First-principles data

[r²SCAN+rVV10] cubic LiBr(100) deposited on trigonal SrMg2As2(0001): interface separation energy = 0.467 J/m^2, shortest interatomic distance across the interface = 2.68 Å, interface dipole potential step ΔV = -0.231 eV
[r²SCAN+rVV10] rhombohedral Sb2TeSe2(0001) deposited on orthorhombic Ag5SbS4(110): interface separation energy = 0.262 J/m^2, shortest interatomic distance across the interface = 2.94 Å, interface dipole potential step ΔV = -0.203 eV
[r²SCAN+rVV10] rock-salt LiF(100) deposited on rhombohedral Ba3As2O8(01-15): interface separation energy = 0.613 J/m^2, shortest interatomic distance across the interface = 1.96 Å, interface dipole potential step ΔV = -0.629 eV
[r²SCAN+rVV10] cubic FeCo(110) deposited on perovskite YScO3(001) (remark: this method failed a lab check: work of separation): interface separation energy = 1.93 J/m^2
[r²SCAN+rVV10] cubic Ir(110) deposited on D03 Fe3Si(110): interface separation energy = 5.29 J/m^2, shortest interatomic distance across the interface = 2.50 Å, contact potential difference V_CPD = 0.0866 eV
[r²SCAN+rVV10] Ta(110)/Ti-terminated Ti2AlC(0001) interface: work of interfacial separation per unit area = 4.86 J/m^2, effective work of adhesion min(W_sep, 2γ_metal) = 4.86 J/m^2, wetting angle = 45.7 degrees, interfacial distance = 2.50 Å
[r²SCAN+rVV10] P-3m1 SiTe2(10-10) on Fm-3m LiH(100) (remark: this method failed a lab check: work of separation): interface separation energy = 0.155 J/m^2
[r²SCAN+rVV10] cubic ZnS(100) deposited on rhombohedral CdCN2(01-12): interface separation energy = 0.702 J/m^2, shortest interatomic distance across the interface = 2.08 Å, interface dipole potential step ΔV = 0.819 eV
[r²SCAN+rVV10] wurtz-stannite AgCd2GaS4(100) deposited on tetragonal PdS(100): interface separation energy = 0.752 J/m^2, shortest interatomic distance across the interface = 2.37 Å, interface dipole potential step ΔV = 0.255 eV
[r²SCAN+rVV10] P-3m1 SnSe2(0001) on R3m MoS2(0001): interface separation energy = 0.285 J/m^2, shortest interatomic distance across the interface = 3.46 Å, interface dipole potential step ΔV = -0.0843 eV
[r²SCAN+rVV10] cubic Ir(111) deposited on cubic DyH2(111): interface separation energy = 3.63 J/m^2, shortest interatomic distance across the interface = 1.68 Å, contact potential difference V_CPD = 2.62 eV
[r²SCAN+rVV10] Fm-3m NaI(100) on F-43m InSb(100), fit 2: interface separation energy = 0.401 J/m^2, shortest interatomic distance across the interface = 3.17 Å, interface dipole potential step ΔV = -0.688 eV